Within optB86b-vdW, the (110) surface of zinc-blende SiGe (space group F-43m) (15.9 Å film, hydrogen-capped) is found to have an ionization potential of 4.6 eV.
Within r²SCAN, substitutional tellurium on the antimony site (Te<sub>Sb</sub>) (next to 4 Al) in monoclinic ordered Ga<sub>0.2</sub>Al<sub>0.8</sub>Sb (space group Cm) (1 in 15) is found to have a lattice constant a of 7.553 Å, a lattice constant b of 21.80 Å, a lattice constant c of 4.410 Å, a mean distance from the doped site to its 4 nearest neighbours of 2.769 Å and a change in volume per atom of 0.888 %.
Within optB88-vdW, the (001) surface of TiGe2O6 (space group C2) (11.7 Å film) is found to have an ionization potential of 8.7 eV.
L12 Fe3Pd (space group Pm-3m) was studied in r²SCAN, where its net magnetic moment equals 2.3 μB per atom.
A (11-20) slab of trigonal WSiC<sub>2</sub> (space group P3m1) (4.6 Å film) was studied in PBE, where its electron affinity equals 4.7 eV.
A neutral Nb vacancy in B-Nb2O5 (space group C2/c) (28-atom cell) was studied in PBE, where its mean outward shift of the defect site's first shell of neighbours equals 0.178 Å and its largest shift of a host atom equals 0.457 Å.
Within r2SCAN+rVV10, a (10-10) slab of trigonal CoNi<sub>2</sub>Al<sub>3</sub> (space group P-3m1) (10.5 Å film) (remark: doubtful: it includes the strain energy of another functional's geometry) is found to have a surface energy of 2.5 J/m².
monoclinic Os<sub>2</sub>P<sub>2</sub>NCl (space group Pc) was studied in PET-OMAD-S (machine-learned potential), where its volume equals 14 Å³ per atom.
Within PW91, a (11-20) slab of trigonal ordered Cd<sub>0.5</sub>Hg<sub>0.5</sub>S (space group P3m1) (4.2 Å film) is found to have an ionization potential of 5.9 eV.
Within r²SCAN, trigonal TaWSi<sub>2</sub>C<sub>4</sub> (space group P3m1) is found to have a density of states within about 0.4 eV of the Fermi level of 0.339 states/eV per atom.
Within PBEsol, rhombohedral MgScGaO<sub>4</sub> (space group R3m) is found to have an elastic constant C13 of 117.2 GPa, an elastic constant C33 of 239.8 GPa, an elastic constant C44 of 73.63 GPa, a Poisson's ratio (Hill average) of 0.320, a longitudinal speed of sound in a polycrystal of 7.777 km/s and a transverse speed of sound in a polycrystal of 4.001 km/s.
Within PBE, monoclinic KEuAu<sub>2</sub>Al<sub>2</sub> (space group Cm) is found to have a lattice constant a of 10.87 Å, a lattice constant b of 4.871 Å, a lattice constant c of 7.621 Å, a density of 7.275 g/cm³, a mean distance to the nearest neighbour of 2.808 Å and a β of the conventional cell of 133.7 °.